Crystal; Space group; Method; Remark; Result
rhombohedral PbBaF2I2; R-3m; RPBE; -; formation energy -2.0 eV per atom
Hf2SnSiO8; I-4m2; revPBE; doubtful: it includes the strain energy of another functional's geometry; formation energy -2.6 eV per atom
orthorhombic zirconium tantalum silicide (ZrTaSi2); Pmc21; LAK; -; calculated band gap 0.0 eV
tetragonal Zr2N2O; I4/mmm; r²SCAN; -; "shear modulus (Hill average) 40.55 GPa; Young's modulus (Hill average) 112.0 GPa; highest zone-centre vibration of the computed cell 824.7 cm⁻¹; Poisson's ratio (Hill average) 0.381; longitudinal speed of sound in a polycrystal 7.070 km/s; transverse speed of sound in a polycrystal 3.098 km/s"